At the level of a collision-limit estimate on ωB97M(2)//PBE0-D3(BJ) with Lindemann falloff, the gas-phase reaction CH2CCHNCH2 → CH2CCH + CH2N (remark: not checked against measurements) shows an upper-limit log10 k (k in s⁻¹) at 300 °C with 100 Pa of N2 as bath gas of -6.4. At the DD-PBE0 on HSE06 geometries level, Al on Si's site next to La on Hf's site in HfSiO4 (I41/amd) (charge -1, spin 1/2, about C1 symmetry, nucleus: Al with 4 O at 1.69 to 1.75 Å, part of the defect, 1.75 Å from the atom with the most spin) shows an e²qQ/h of ²⁷Al of -11.9 MHz and a spin density integrated over the atom's Voronoi cell of -0.008 electrons. According to RPBE on r2SCAN geometries, Ga interstitial in a-W39Si23N38 (relaxed from the largest voids, mean over sites) (remark: the same calculation in r2SCAN missed its lab check; a learned potential made the glass; the glass settled further at some sites; single hops understate the barrier to diffusion) has a lowest barrier for a single hop of 1.18 eV and a solution energy at the saddle point of the lowest-barrier hop, relative to bulk Ga of 1.37 eV. At the r2SCAN meta-GGA level, antipolar o-Hf0.5Zr0.5O2 (Pbca) (clamped to the polar phase's (011) plane at +2% biaxial strain, in its own lowest orientation, one quasi-random Hf16Zr16O64 cell) (remark: not checked against measurements) shows a shortest lattice parameter of the pseudocubic cell of 5.028 Å, an intermediate axis length of the pseudocubic unit cell of 5.099 Å and a length of the longest pseudocubic cell edge of 5.372 Å. According to ωB97M-V//ωB97X-D3(BJ), the gas-phase dissociative electron attachment e⁻ + NbF5(PMe3) → NbF4(PMe3) + F⁻ (remark: not checked against measurements) has a thermochemical threshold at 0 K of 1.99 eV. At the HSE06-D3//r2SCAN+rVV10 level, atomic N adsorbed on GaN(10-10), with one NH2 on each top Ga and one H on each top N (coverage 1.01 per nm²) (remark: not checked against measurements; at best metastable, as a reacted form is lower in r2SCAN+rVV10) shows an E_ads (negative for stable adsorption) of -1.34 eV and a binding energy relative to ½ N2 (negative = more stable than ½ N2) of 3.56 eV. At the HSE06 hybrid DFT level, nitrogen incorporated on the oxygen sublattice adjacent to silver incorporated on the zinc sublattice in B4 zinc oxide (charge 0, spin 1, about C1 symmetry, nucleus: O with 3 Zn at 1.94 to 1.95 Å and 1 Ag at 2.23 Å, 3.46 Å from the atom with the most spin) (remark: the ground state is unsure) shows a ¹⁷O A_iso of -7.40 MHz, a ¹⁷O anisotropic hfi parameter (A∥ − a)/2 of -4.69 MHz, an eQV_zz/h at the ¹⁷O nucleus of 0.88 MHz, an EFG asymmetry (Vxx − Vyy)/Vzz of 0.43, a spin density integrated over the atom's Voronoi cell of 0.063 electrons and a s-projected spin magnetization within the atom's PAW sphere of 0.002 electrons. At the HSE06 hybrid DFT level, a V_O+NH defect near the interface of a-SiO2 on β-Ga2O3(-201) (1.0 Å into the β-Ga2O3 from interface 1) (remark: one site in one model; the passivant doesn't stay bonded at the defect; this method missed its lab check) shows an ε(+1/0) above the β-Ga2O3 valence band maximum of 1.37 eV. According to TASK on r2SCAN geometries, BP:Ge (F-43m, [Ge] = 2.7×10²¹ cm⁻³, 6.25% of the B sublattice) (periodic array of neutral dopants, at the undoped r2SCAN lattice, no spin-orbit coupling) (remark: the same calculation in HSE06 missed its lab check) has a theoretical ΔEg (undoped host, same electron density, jellium background) of -0.038 eV, an electron effective mass from the plasma frequency (undoped host in jellium, same n) of 0.416 mₑ and an unscreened ħω_p (undoped host, same electron count, jellium background) of 2.98 eV. According to LC-ωPBE-D3(BJ)/SMD//B3LYP-D4 with no outer waters, the aqueous conversion of [Mn(H3SiO4)2(H2O)4] (octahedral, sextet, ligand bound by 2 O, protonated at O ×6) to [Mn(H3SiO4)2(H2O)3] (trigonal bipyramidal, sextet, ligand bound by 2 O, protonated at O ×6) (balanced by liquid water; ligand, in any protonation state: silicate) (remark: not checked against measurements) has a standard-state Gibbs free energy change (25 °C) of -4.3 kJ mol⁻¹. According to rev-vdW-DF2, Nb_5 cluster on uncovered β-Si3N4(0001) (lowest form found, unreacted with the surface) (remark: the same calculation in r2SCAN+rVV10 missed its lab check; an atom lies within the surface; rests on an intact structure that is metastable against reacting with the surface; a cluster reacted with the surface in this method; the surface is metastable, as it has a lower form; the flat form isn't level) has an energy per atom to break the cluster up completely into isolated adatoms on the surface of -0.34 eV and an energy to remove one atom from the cluster as an isolated adatom of -0.91 eV. According to DD-PBE0 on HSE06 geometries, a nitrogen vacancy adjacent to silicon incorporated on the aluminum sublattice in wurtzite aluminum nitride (No. 186) (charge +1, spin 1/2, about Cs symmetry, nucleus: Si with 3 N at 1.79 to 1.80 Å, part of the defect and with the most spin) has a spin density integrated over the atom's Voronoi cell of 0.343 electrons. According to optB88-vdW//rev-vdW-DF2, the reaction WCl6* → WCl5* + Cl* on Si-terminated tetragonal WSi2(112) precovered with 4.8 CH3 per nm² (1.24 nm² cell) (remark: the same calculation in rev-vdW-DF2 missed its lab check on clean surfaces' barriers; includes a transfer of charge that depends on the cell, and is probably overstated; the barrier may be too high, as the path starts above the reactants' lowest state; the layer rearranges into a higher form than its reference, and a lower one may exist) has an ETS − EIS, with the adsorbed reactant as initial state of 0.64 eV. According to non-spin-polarized r2SCAN+rVV10//rev-vdW-DF2 in VASP, the reaction AlH(CH3)Cl* → AlH(CH3)* + Cl* on η2-CuAl(001) (remark: the same calculation in rev-vdW-DF2 missed its lab check; these minima needn't be the lowest) has an activation barrier of the forward step, referenced to the local minimum just before the saddle point of 0.425 eV and a reverse activation barrier from the local minimum immediately after the transition state of 0.362 eV. At the PBE0-D3(BJ)//ωB97X-D3(BJ) level, the protolytic elimination of HCl from CuCl + HBr to form CuBr in the gas phase (remark: the same calculation in ωB97M-V missed its lab check on transition metals' reaction enthalpies) shows a molar reaction enthalpy ΔrH at T = 298 K of -25.5 kJ mol⁻¹. According to ωB97M-V/C-PCM//B3LYP-D4, the reaction SiH(SiH3)2-SiH3 + OH⁻ (Si-Si cleavage, aqueous, Si cluster model) (no further explicit waters, etchant at 1 mol/L, associative path) (remark: this method missed its lab check; with so few waters the barrier may be far off) has a maximum Gibbs energy rise from the reactants or any minimum to a later transition state at 25 °C of 24.9 kJ mol⁻¹ and a lg(k/s⁻¹) per bond from Eyring theory at 25 °C and c(etchant) = 1 mol/L of 8.4. At the PBEsol (partly with r2SCAN force constants) + T-matrix level, chlorine incorporated on the arsenic sublattice in cubic gallium arsenide (charge +2) (remark: not checked against measurements; the defect's scattering is probably a little low; a charged defect's resonance can depend on the cell's size) shows a lowest-lying phonon scattering resonance frequency, phase-shift derived, sharp or broad of 1.7 THz. According to r2SCAN+rVV10, the reaction O-SiH2I* + N2O → O-SiHI(OH)* + N2 (oxidant's insertion; following O-H* + SiH2I2 → O-SiH2I* + HI; the grafted Si is bonded to one O of the surface) on α-cristobalite SiO2(101) with 4.9 single silanols per nm² (1.63 nm² cell) (remark: not checked against measurements) has an energy barrier relative to the adsorbed reactants of 1.87 eV, a transition-state energy relative to the separated reactants of 1.55 eV, a reverse barrier from the adsorbed products of 5.82 eV and a maximum rise in energy from any state to a later one on the full reaction and desorption profile of 1.87 eV. According to r2SCAN+rVV10, an m-ZrO2 (001) slab in vacuum (P21/c, 6 cation layers) (2×1 cell, bare, doped with 2 Y for Zr and 1 O vacancy per 54 Å² cell, dopants in the second cation layer) (remark: not checked against measurements; includes a lasting rearrangement of the host) has a mean doping-induced bond-vector change in cation layer 1 from the dopant-side face of 0.74 Å, a mean doping-induced bond-vector change in cation layer 2 from the dopant-side face of 0.43 Å, a mean doping-induced bond-vector change in cation layer 3 from the dopant-side face of 0.06 Å, a mean doping-induced bond-vector change in cation layer 4 from the dopant-side face of 0.03 Å, a mean doping-induced bond-vector change in cation layer 5 from the dopant-side face of 0.01 Å and a mean doping-induced bond-vector change in cation layer 6 from the dopant-side face of 0.01 Å. According to r2SCAN molecular dynamics, the recoil ejection of Ir from the surface of bare Ir(111) surface (kick 25° from the outward normal at a random open azimuth to the Ir atom, which has 9 Ir-Ir bonds to the surface and is outermost, 0.76 nm² cell at 0 K) (remark: this method missed its lab check on differences between elements' cohesive energies; from the kinematics of one elastic head-on hit from behind, so not a sputtering threshold) has a kinematic minimum of the He ion energy for producing the threshold recoil of 149 eV, a kinematic minimum of the Ne ion energy for producing the threshold recoil of 34.7 eV, a kinematic minimum of the Ar ion energy for producing the threshold recoil of 20.9 eV, a kinematic minimum of the Kr ion energy for producing the threshold recoil of 14.1 eV, a kinematic minimum of the Xe ion energy for producing the threshold recoil of 12.4 eV and a minimum electron kinetic energy needed to reach the recoil threshold of 642 keV. According to HSE06 hybrid DFT, In on P's site in zinc-blende InP (F-43m) (charge -1, spin 1/2, about Cs symmetry, nucleus: P with 4 In at 2.54 to 2.61 Å, 4.14 Å from the atom with the most spin, mean of 2 alike) (remark: the isotropic part lacks core polarization) has a smallest-magnitude principal value of the ³¹P hyperfine tensor of 56.8 MHz, a median-magnitude eigenvalue of A(³¹P) of 57.9 MHz and a strongest principal phosphorus-31 hyperfine coupling of 99.3 MHz. At the PBEsol on rescaled r2SCAN geometries level, the bound C–vacancy pair, with the vacancy on the N site, in molybdenum mononitride (No. 62) (C next to 6 Mo, including the vacancy's formation, C taken from CH4 with release of H2, removed N referred to the pure element) (remark: not checked against measurements; the defect's cell may have distorted, which slightly raises its energy) shows a solution energy without ZPE correction of 2.56 eV and a solution energy E_sol with r²SCAN ZPE of 2.02 eV. At the LAK on r2SCAN geometries level, an O atom (bonded to 2 In, 1 Ga and 1 Zn at 1.89 to 2.42 Å) in amorphous mixed oxide of indium, gallium and zinc in the atomic proportions 10:1:1 (defect-free, quenched sample 6) (remark: such values missed their lab check; a learned potential made the glass) shows a C_Q(¹⁷O) of 3.82 MHz. At the PBEsol on r2SCAN+rVV10 geometries level, KTaO3 (perovskite) ((111) film at 0% biaxial strain, space group Pm-3m, pseudocubic axes a ≤ b ≤ c) (remark: this method missed its lab check) shows an aa component of the electronic dielectric tensor of 5.46, a b-axis optical permittivity of 5.46 and an optical dielectric constant along the c axis of 5.46.